* H_i in an a-HfO2 stack between TiN(001) electrodes with 5.2 O/nm² in excess, depth in electrode 3.2 Å (from interface 1), sheet density 8.6×10¹³ cm⁻²: r²SCAN (remark: one site in one model; not checked against measurements) formation energy at the electrode's Fermi level (against H2 molecules) 2.32 eV